Simulation summary

- amorphous In-Zn-O with In:Zn = 1:1, In atom (bonded to 5 O; 3.89 Å from the defect) at interstitial H (charge -1; as H on metal; nearest metals In at 1.8 Å, In at 2.7 Å, Zn at 2.9 Å, In at 2.9 Å and Zn at 3.5 Å): DFT-r2SCAN (remark: not checked against measurements; a learned potential made the glass; the structure isn't a minimum in HSE06; usually not the lowest form at this charge; without the cell's charged background, about 0.2 eV higher per unit of positive charge; with the core hole its sign may differ) initial-state indium 1s core-electron binding energy minus its mean value in the film without defects -0.14 eV, initial-state ΔBE(In 1s) vs. the same atom without the defect -0.02 eV
- amorphous In-Ga-Zn-O (In:Ga:Zn = 2:3:1), In atom (bonded to 5 O; 3.73 Å from the defect) at an O vacancy holding one H (charge +1; as H on metal; the missing O was bonded to 2 In, 1 Ga and 1 Zn; nearest metals Ga at 2.1 Å, In at 2.2 Å, Zn at 2.3 Å, In at 2.9 Å and Ga at 3.5 Å): DFT-r2SCAN (remark: not checked against measurements; a learned potential made the glass; without the cell's charged background, about 0.2 eV higher per unit of positive charge; with the core hole its sign may differ) initial-state indium 1s core-electron binding energy minus its mean value in the film without defects -0.04 eV, initial-state ΔBE(In 1s) vs. the same atom without the defect 0.04 eV